DFT results

| Crystal | Symmetry | System | Theory | Remark | Result |
|---|---|---|---|---|---|
| NH2-terminated α-cristobalite SiO2(101) (4.9 NH2/nm²) | - | band of the antisymmetric deformation of CH3 bonded to N (mixed with the antisymmetric deformation of CH3 bonded to C; 6 modes per cell) at the reacting site after the step N-H* + Hf(NEtMe)4 → N-Hf(NEtMe)3* + HNEtMe, 1.6 nm² cell | rev-vdW-DF2 | such values missed their lab check in r2SCAN+rVV10; one of several forms of this termination; the product may have lower forms | intensity-weighted ⟨ν̃_harm⟩ 1436 cm-1 |
| bare amorphous InGaZnO4 | - | C atom (bonded to 3 H and Si; one of 3 alike) of intact adsorbed SiMe3Cl, coverage 0.86 per nm² | r2SCAN+rVV10 | one small patch, and a learned potential made the glass; at best metastable, as a reacted form is lower | bond distance R(C–H) 1.09 angstrom; bond distance R(C–Si) 1.85 angstrom; height relative to the topmost heavy atom of the surface before adsorption 1.3 angstrom |
| cleavage of the Si-N bond in Si(OH)3-NH2 (a Si3N4 model cluster) by aqueous F⁻ | - | 2 further explicit waters, etchant at 1 mol/L, associative path | r2SCAN-D4/SMD//B3LYP-D4 | this method missed its lab check | Gibbs free energy change at 25 °C on going from the separated reactants to transition state 4 (breaking of the Si-N bond) 3.2 kJ/mol; Gibbs free energy of the product complex relative to the separated reactants at 25 °C -30.4 kJ/mol |
| reaction [Ni(H2O)6]²⁺ + CHN4⁻ ⇌ [Ni(CHN4)(H2O)5]⁺ + H2O in aqueous solution | - | ligand, in any protonation state: tetrazolate | PBE0-D3(BJ)/SMD//B3LYP-D4 with 12 explicit outer waters | the same calculation in ωB97M-V/SMD missed its lab check; the method's mean absolute error on like measurements is 2.2 log units | log10 of the association constant at 25 °C 3.5 |
| zinc blende AlP | F-43m, No. 216 | As dopant on an Al site | G0W0 from r2SCAN + r2SCAN relaxation energies | not converged with the cell's size; not checked against measurements | ε(+/2+) − E_v 1.08 eV; ε(0/+) − E_v 1.60 eV |
| amorphous HfO2 with 6.7×10¹⁴ OH/cm² | - | reaction [C4H4N]* + HfCl4 → Cl* + [C4H4N]HfCl3 at a full inhibitor layer of pyrrole (bound by pyrrole + OH* → C4H4N* + H2O; 3.3 per nm²), 1.19 nm² cell, gas at 10 Pa | transition-state theory on r2SCAN+rVV10 | not checked against measurements; from a constrained structure, not a true saddle; one patch of a glass that a learned potential made; the products lie above the transition state; with estimated vibrations | Arrhenius E_a of the reaction from the adsorbed state at 250 °C 0.51 eV; log10 of the attempt frequency for reaction from the adsorbed state in s⁻¹ at 250 °C 13.1; log10 of the first-order rate constant for reaction of the adsorbed species, in s⁻¹, at 250 °C 8.2; base-10 logarithm of the reactive sticking coefficient, 250 °C -1.1 |
| Ti-containing (21-31) twin boundary (TB) in HCP Ru | - | substituting for Ru, 1.07 solute atoms per nm² | LAK + Landauer transport | the same calculation in r2SCAN missed its lab check on pure metals' clean boundaries; may not be converged | added area-specific resistance vs. the undoped boundary 0.030 fΩ m²; ASR (area-specific resistance) 0.809 fΩ m²; mean electron reflectance 55.1 %; area-normalised Landauer conductance, G/A 0.6818 ×10¹⁵ S/m² |
| 4H-SiC | P63mc | F on C's site next to N on C's site, 4H polytype, charge 0, C1 symmetry | PBEsol at r2SCAN's lattice | - | defect bond length d_F-Si (shortest) 1.663 angstrom; ⟨d(N–Si)⟩ over 3 Si neighbors of the defect N 1.776 angstrom |
| free-standing α-Al2O3(10-10) thin film (corundum, R-3c, 12 cation layers) | - | indexed on a 4.8 × 4.8 × 13.0 Å cell, with 3 HCl taken up on each face per 62 Å² cell | PBEsol on r2SCAN+rVV10 geometries | not checked against measurements | γ_surf (mean of both faces, relative to the crystal and free HCl at 0 K) 0.79 J m⁻²; total energy minus the energies of α-phase bulk (corundum, R-3c) and isolated HCl at 0 K 125.7 meV per cation; adsorption energy per HCl relative to the bare film (negative if favorable) -1.935 eV |
| Si–O bond cleavage in SiF3-OB(OH)2 (a borosilicate glass cluster model) by OH⁻ in aqueous solution | - | 3 further explicit waters, etchant at 1 mol/L, associative path | ωB97M-V/SMD//B3LYP-D4 | this method missed its lab check | E_el(reactant complex) − E_el(separated reactants) -80.0 kJ/mol; TS1 electronic energy relative to infinitely separated reactants (Si-O bond forming, H transferring) -76.4 kJ/mol; first-intermediate (adduct) electronic energy relative to the free reactants -167.4 kJ/mol; E_elec of the Si–O bond-forming transition state TS2 relative to the sum of the isolated reactant energies -133.6 kJ/mol; electronic energy of the adduct intermediate IM2 with respect to the separated reactants -150.0 kJ/mol; electronic energy of the third transition state relative to the separated reactants (Si-O breaks and 3 H transfers) -103.6 kJ/mol |
| Zn/Ti co-substituted wurtzite AlN with cation-site fractions of 8.33% Zn and 8.33% Ti | - | stress-free, one quasi-random Al40Zn4Ti4N48 cell, single domain | r2SCAN+rVV10 | - | clamped-ion piezoelectric stress constant e33 -0.56 C/m²; e33 (internal-strain contribution) 2.30 C/m²; elastic constant C33 without internal-strain relaxation 446 GPa |
| the reaction TiHCl3* + H* → TiCl3* + H2* on Al-terminated Al3Ti(110) | - | - | RPBE//rev-vdW-DF2 | the saddle is only one stage's, and another may be higher; DFT didn't follow the whole path | transition-state energy relative to the separately adsorbed reactants 0.81 eV |
| non-crystalline SiO2 layer over a non-crystalline InGaZnO4 underlayer | - | mean line of the regular O atoms inside the amorphous SiO2 in a stack | r2SCAN ΔSCF on HSE06 geometries | one small model of the interface; includes this model's interface dipole | O 1s core-electron binding energy (CEBE) relative to E_v of amorphous InGaZnO4, after one-point calibration to experiment 530.29 eV |
| an antiparallel bilayer of GaS on H-MoTe2 midway between AbA BaaB and AbA CbbC stacking | - | sites lettered from the bottom, anions in capitals, strained to a common lattice | optB86b-vdW | not checked against measurements | electrostatic potential offset between vacuum plateaus (top minus bottom) 6.1 mV |
| Si(111):H (1 H per top Si) | - | etch step (*Si)GeH2F + H2O(g) → *SiH + GeH2F(OH)(g) (H2O breaking the last Ge-Si back bond), 1.15 nm² cell | HSE06-D3(BJ)//r2SCAN+rVV10 with a CCSD(T) cluster correction | r2SCAN+rVV10 missed its lab check on barriers | E_a (from the adsorbed state) 1.93 eV; barrier height relative to the separated reactants 1.68 eV; E_a,rev (from adsorbed products) 1.73 eV |
| ZrHfO4 | Pc, No. 7 | H–F complex (H_i–F_O), an ordered alloy, in its lowest form at each charge | HSE | it may have changed its form; not checked against measurements | ΔE_form (-2% biaxial strain, (001) plane, q = 0) -43 meV |
| phosphosilicate glass (P/Si molar ratio 0.125, simulated as Si32P4O74) | - | reaction P-O + HCl → P-Cl + H-O of one molecule with one P-O bond, at one 1.58 Å bond picked for a low product, with the attacked P bonded to 4 O, and the leaving O to 1 P and 1 Si at an angle of 143° to the bond, before the molecule comes | r2SCAN+rVV10 | the glass is a bond-switching model | Bader atomic charge Q of the attacked phosphorus centre 3.77 e; Bader charge q(O) of the leaving atom -1.61 e |
| bare InP(001)(2×4) mixed-dimer surface | - | neutral Te atom on P's site, 2.77 nm² cell | RPBE//r2SCAN+rVV10 | r2SCAN+rVV10 missed its lab check | segregation energy from the seventh atomic layer to the top atomic layer (negative if favourable) -0.99 eV; segregation energy from the seventh atomic layer to the third atomic layer (negative if favourable) -0.56 eV; segregation energy from the seventh atomic layer to the fifth atomic layer (negative if favourable) -0.16 eV |
| gas-phase reaction RuI → Ru + I | - | - | a collision-limit estimate on PBE0-D3(BJ) | not checked against measurements; spin-orbit coupling is treated only roughly | upper bound on log10(k∞/s⁻¹) at 200 °C -13.0; upper bound on log10(k∞/s⁻¹) at 300 °C -8.1; upper bound on log10(k∞/s⁻¹) at 400 °C -4.7 |
| Co(0001) with 1.2 I per nm² on its terrace | - | etch step *CoI + *I → CoI2(g) (the Co is an adatom, and takes I from the terrace), 0.84 nm² cell | r2SCAN+rVV10 | - | atomic charge of the reacting I atom at the transition state from Bader analysis -0.36 e |
| the reaction Cu(hfac)(vtms)* → Cu(vtms)* + hfac* on Al-terminated θ-CuAl2(001) precovered with 21.9 Cu per nm² | - | 1.83 nm² cell, hfac: hexafluoroacetylacetonate, vtms: vinyltrimethylsilane, SiC5H12 | r2SCAN+rVV10//rev-vdW-DF2 | the same calculation in rev-vdW-DF2 missed its lab check on clean surfaces' barriers; the saddle has no imaginary mode on a rigid slab; the surface itself rearranges; counts from the reactant's rearranged layer; the layer is metastable; it binds differently on the clean surface | ΔE_TS relative to the clean surface (gas-phase reference for both) 0.55 eV |
| Ta | Im-3m, No. 229 | interstitial C, most stable site, C next to 6 Ta, C taken from diamond | PBEsol on rescaled r2SCAN geometries | the same calculation in r2SCAN missed its lab check on heats of solution | E_sol (no ZPE) -0.90 eV |
| tetragonal (P42/nmc) ZrO2 with Ba on 3.12% of the cation sites and compensating vacancies on 1.56% of the O sites | - | clamped to the polar phase's (001) plane at -1% biaxial strain, in its own lowest orientation, one quasi-random Zr31BaO63 cell | DFT-LDA | the same calculation in r2SCAN+rVV10 missed its lab check | energy difference from the polar Pca2_1 film, E − E_film(Pca2_1) 16.1 meV per formula unit |
| the aqueous cleavage of the Si-N bond of Si(NH2)2-NH in the ring Si(NH2)2NH(SiH2NH)2 (a cluster model of silicon nitride) by HF | - | 3 further explicit waters, etchant at 1 mol/L, associative path | LC-ωPBE-D3(BJ)/SMD//B3LYP-D4 | this method missed its lab check; the change with temperature is unreliable; probably overstates the barrier, as another protonated group would leave first; ωB97M-V's Si-N barriers are far below those from measured etch rates | log10 k (Eyring, per bond, k in s⁻¹, 80 °C, 1 M etchant) 6.9 |